Calculated properties

1. Y2Zn5Ga intermetallic (Cmcm, orthorhombic): r2SCAN electric field gradient (EFG) Vzz at gallium nuclei -0.35 ×10²¹ V/m², ηQ(Ga) 0.59, Ga NQCC (absolute value) 1.44 MHz, frequency of the uppermost Ga NQR line 0.759 MHz
2. CoPt5Cu4 intermetallic (P4/mmm, tetragonal): r2SCAN electric field gradient (EFG) Vzz at cobalt nuclei -7.03 ×10²¹ V/m², ηQ(Co) 0.00, Co NQCC (absolute value) 71.4 MHz, frequency of the uppermost Co NQR line 15.3 MHz